Simulation summary

rhombohedral S (R-3, rhombohedral) / HSE06+BSE / binding energy of the lowest zero-momentum exciton 1.062 eV / energy of the first bright exciton 3.069 eV
H3PO4 (Cm, monoclinic), under 1 GPa / HSE06+BSE / binding energy of the lowest zero-momentum exciton 1.274 eV / energy of the first bright exciton 7.012 eV / 589 nm refractive index with excitonic contributions included 1.616 [experiment: H3PO4 (P21/c) at ambient pressure: refractive index = 1.505 (at 589 nm, greatest principal value)]
C6H6IP (P2_1/m, monoclinic), under 2 GPa / HSE06+BSE / binding energy of the lowest zero-momentum exciton 1.034 eV / energy of the first bright exciton 2.819 eV
Na3TaF8 (C2/c), +2% biaxial strain in the (100) plane / G0W0+BSE / binding energy of the lowest zero-momentum exciton 3.456 eV / energy of the first bright exciton 6.957 eV / 589 nm refractive index with excitonic contributions included 1.464
MoPF6 (R-3, rhombohedral) / HSE06+BSE / binding energy of the lowest zero-momentum exciton 2.992 eV / energy of the first bright exciton 2.921 eV
hexagonal LiO (P63/mmc), -1.5% biaxial strain in the (10-10) plane / G0W0+BSE / binding energy of the lowest zero-momentum exciton 2.554 eV / 589 nm refractive index with excitonic contributions included 1.611
MgC2 (P42/mnm), +1.5% biaxial strain in the (110) plane / G0W0+BSE / binding energy of the lowest zero-momentum exciton 0.522 eV / 589 nm refractive index with excitonic contributions included 2.006
B-Ta2O5, (100) biaxial strain, ε = +2% / G0W0+BSE / binding energy of the lowest zero-momentum exciton 0.453 eV / energy of the first bright exciton 4.739 eV / 589 nm refractive index with excitonic contributions included 2.320 [experiment: unstrained Ta2O5 (phase not stated): refractive index = 2.28 (at 400 nm)]
Rb2MgCdF6 (Fm-3m, cubic), (001) biaxial strain, ε = -2% / HSE06+BSE / binding energy of the lowest zero-momentum exciton 1.674 eV / 589 nm refractive index with excitonic contributions included 1.558
Ba2HFBr2 (P-4m2, tetragonal) / HSE06+BSE / binding energy of the lowest zero-momentum exciton 0.562 eV / energy of the first bright exciton 4.338 eV / 589 nm refractive index with excitonic contributions included 1.990
Rb2TaNbO6 (Imm2, orthorhombic) / HSE06+BSE / binding energy of the lowest zero-momentum exciton 0.466 eV / 589 nm refractive index with excitonic contributions included 2.255
Sc2Al3BN6 (R3, rhombohedral), (0001) biaxial strain, ε = +2% / HSE06+BSE / binding energy of the lowest zero-momentum exciton 0.584 eV / energy of the first bright exciton 3.981 eV / 589 nm refractive index with excitonic contributions included 2.516
MoF6 (P-31m, trigonal) / HSE06+BSE / binding energy of the lowest zero-momentum exciton 4.294 eV / energy of the first bright exciton 4.670 eV
La2PbHfO6 (R3, rhombohedral), at the lattice parameters of La2PbTiO6 / HSE06+BSE (remark: doubtful) / binding energy of the lowest zero-momentum exciton 0.530 eV / energy of the first bright exciton 3.857 eV / strong-absorption edge at α = 10 × 10⁴ cm⁻¹ 3.766 eV / reflectance R at λ = 589 nm 14.91 % / optical constant n at 589 nm 2.258
Sr3V2O8 (C2/m), on the lattice of Ca3V2O8 / HSE06+BSE / binding energy of the lowest zero-momentum exciton 1.762 eV / energy of the first bright exciton 4.214 eV / 589 nm refractive index with excitonic contributions included 2.023
N3Cl (Cmc2_1, orthorhombic), under 1 GPa / HSE06+BSE / binding energy of the lowest zero-momentum exciton 3.314 eV / energy of the first bright exciton 2.345 eV